HfO2 (Pca21), La on Hf's site next to Y on Hf's site by r2SCAN -> metastable acceptor ionization energy (0/-) 0.30 eV, metastable double acceptor level (-/2-) above E_v 0.25 eV